Y4Ru2Ag [R-3m], (10-11) surface, 8.2 Å film by hybrid DFT (HSE06) => calculated E<sub>g</sub> 0.0 eV